Calculated properties

1. Fe3PdN (space group Pm-3m), Fe 2p core level, reference: LaFePO, in space group 129: r2SCAN EB referred to the Fermi level 707.32 eV, core-electron binding energy shift (ΔCEBE) 0.52 eV, initial-state contribution to the binding energy shift 0.83 eV, final-state part of the XPS binding energy shift -0.31 eV
2. monoclinic As₄Fe (space group C2/m, monoclinic), hole transport: r2SCAN + spin-orbit coupling (remark: The undoped crystal's own electrons and holes change the coefficient by 10 μV/K or more up to 10¹⁸ per cm³ at 300 K, up to 10¹⁹ at 600 K and up to 10²⁰ at 900 K, and the second set's often at heavier doping and lower temperature too. Those values hang on the gap, and on giving electrons and holes the same relaxation time. r2SCAN usually makes a gap too narrow. HSE06 gives these bands a gap of 0.66 eV) S (300 K, doping 1e+18 cm⁻³) 419 μV K⁻¹, S (300 K, doping 1e+19 cm⁻³) 243 μV K⁻¹, S (300 K, doping 1e+20 cm⁻³) 77 μV K⁻¹, S (300 K, doping 1e+21 cm⁻³) 36 μV K⁻¹
3. MgNiO2 (space group I41/amd): HSE06 high-frequency dielectric constant 3.98, refractive index 1.99, Δn 0.081, electronic zero-frequency reflectivity R(0) 0.110, electronic dipole polarizability 4.37 Å³ per formula unit
4. SrCaAl2Si2N6 (space group P1): r2SCAN root mean square displacement (RMSD) of N along the crystallographic a axis at 298 K 0.066 Å, b-axis RMS displacement of N at 298 K 0.072 Å, rms thermal displacement of N atoms parallel to c at 298 K 0.071 Å